- [Cu(C2H3N)(H2O)3]⁺ cation in water, tetrahedral, singlet, ligand bound by 1 N; ligand, in any protonation state: acetonitrile: B3LYP-D4/C-PCM with 12 explicit outer waters ⟨r(Cu–N_lig)⟩ 1.897 Å, Cu–water bond distance (avg.) 2.180 Å, number of solute–H···OH₂ hydrogen bonds to the outer waters 6, number of solute–outer water hydrogen bonds with the solute as acceptor 3
- [Cu(NO2)(H2O)5]⁺ cation in water, octahedral, doublet, ligand bound by 1 N; ligand, in any protonation state: nitrite: B3LYP-D4/C-PCM with 12 explicit outer waters ⟨r(Cu–N_lig)⟩ 2.065 Å, Cu–water bond distance (avg.) 2.195 Å, number of solute–H···OH₂ hydrogen bonds to the outer waters 8, number of solute–outer water hydrogen bonds with the solute as acceptor 5